Compound & Space group & Theory & G-modulus [GPa] & Tensile modulus [GPa] \\
\hline
Cu4Mn3Te & Amm2 & r²SCAN & 44 & 114 \\
GaSn7Tl & P-43m & r2SCAN+rVV10 & 19 & 51 \\